Compound, Case, Method, Remark, O 1s BE shift (initial state only) vs. mean O BE of the defect-free film [eV], Initial-state ΔBE(O 1s) vs. the same atom without the defect [eV]
amorphous InGaZnO4 with a low mass density of 5.24 g cm⁻³, "O atom (bonded to 2 In and 2 Zn; 3.34 Å from the defect) at interstitial H (charge -1; as a hydroxyl; nearest metals Ga at 2.4 Å, Zn at 2.8 Å, In at 2.9 Å, Ga at 3.0 Å and Ga at 3.2 Å)", r2SCAN, "not checked against measurements; a learned potential made the glass; it may ionize in a larger cell; metals trap two of the electrons, and in HSE06 such forms are almost never as stable as charge +1; includes a lasting rearrangement of the glass; without the cell's charged background, about 0.2 eV higher per unit of positive charge; with the core hole its sign may differ", -0.60, -0.48
"amorphous multicomponent oxide with In, Ga and Zn cations in a mole ratio of 4:1:1", "O atom (bonded to 2 Ga and 1 Zn; 2.48 Å from the defect) at an O vacancy holding one H (charge -1; as H on metal; the missing O was bonded to 1 In and 2 Ga; nearest metals Zn at 1.7 Å, In at 1.8 Å, In at 2.3 Å, In at 2.4 Å and Ga at 3.5 Å)", r2SCAN, "not checked against measurements; a learned potential made the glass; metals trap two of the electrons, and in HSE06 such forms are almost never as stable as charge +1; without the cell's charged background, about 0.2 eV higher per unit of positive charge; with the core hole its sign may differ", 0.14, -0.14
non-crystalline In-Ga oxide of metal composition In:Ga = 1:2, "O atom (bonded to 3 Ga; 3.87 Å from the defect) at interstitial H (charge -1; as H on metal; nearest metals Ga at 1.5 Å, Ga at 2.1 Å, In at 2.8 Å, Ga at 2.8 Å and In at 2.9 Å)", r2SCAN, "not checked against measurements; a learned potential made the glass; usually not the lowest form at this charge; without the cell's charged background, about 0.2 eV higher per unit of positive charge; with the core hole its sign may differ", 0.04, -0.45
"amorphous multicomponent oxide with In, Ga and Zn cations in a mole ratio of 1:3:6", "O atom (bonded to 1 Ga and 3 Zn; 3.18 Å from the defect) at an O vacancy holding one H (charge +1; as H on metal; the missing O was bonded to 1 Ga and 3 Zn; nearest metals Ga at 1.7 Å, Zn at 2.1 Å, Zn at 2.4 Å, Zn at 2.8 Å and Zn at 3.3 Å)", r2SCAN, "not checked against measurements; a learned potential made the glass; without the cell's charged background, about 0.2 eV higher per unit of positive charge; with the core hole its sign may differ", 0.40, 0.26
amorphous form of In2O3, "O atom (bonded to 4 In; 3.43 Å from the defect) at an O vacancy (charge 0; the missing O was bonded to 3 In; nearest metals In at 1.7 Å, In at 2.1 Å, In at 2.3 Å, In at 3.3 Å and In at 4.0 Å)", r2SCAN, not checked against measurements; a learned potential made the glass; the structure isn't a minimum in HSE06; it may ionize in a larger cell; with the core hole its sign may differ, -0.34, 0.03
"amorphous multicomponent oxide with In, Ga and Zn cations in a mole ratio of 3:1:1", "O atom (bonded to 3 In and 1 Zn; 2.81 Å from the defect) at an O vacancy holding one H (charge +1; as H on metal; the missing O was bonded to 2 In and 2 Zn; nearest metals Zn at 2.0 Å, In at 2.1 Å, In at 2.4 Å, Zn at 2.6 Å and Zn at 3.1 Å)", r2SCAN, "not checked against measurements; a learned potential made the glass; without the cell's charged background, about 0.2 eV higher per unit of positive charge; with the core hole its sign may differ", 0.34, 0.22
amorphous Ga-Zn oxide (Ga:Zn = 2:1), "O atom (bonded to 2 Ga and 1 Zn; 2.75 Å from the defect) (the lower in shift of 2 such) at interstitial H (charge -1; as H on metal; nearest metals Ga at 1.6 Å, Zn at 1.8 Å, Ga at 2.9 Å, Ga at 3.2 Å and Zn at 3.2 Å)", r2SCAN, "not checked against measurements; a learned potential made the glass; usually not the lowest form at this charge; includes a lasting rearrangement of the glass; without the cell's charged background, about 0.2 eV higher per unit of positive charge; with the core hole its sign may differ", -0.20, -0.15
"amorphous multicomponent oxide with In, Ga and Zn cations in a mole ratio of 1:2:1", "O atom (bonded to 1 In and 3 Zn; 3.37 Å from the defect) at an O vacancy (charge 0; the missing O was bonded to 1 In, 1 Ga and 1 Zn; nearest metals Ga at 1.6 Å, Zn at 1.8 Å, In at 2.0 Å, Zn at 3.4 Å and Ga at 3.5 Å)", r2SCAN, not checked against measurements; a learned potential made the glass; with the core hole its sign may differ, 0.09, 0.01